Calculated properties

With r2SCAN+rVV10, we obtain for rhombohedral AgMnCl3 in R32 a V/N of 22.2 Å³/atom.
With r2SCAN meta-GGA, we obtain for Pb2MgOsO6 in I4/m a formation enthalpy of -1.57 eV/atom.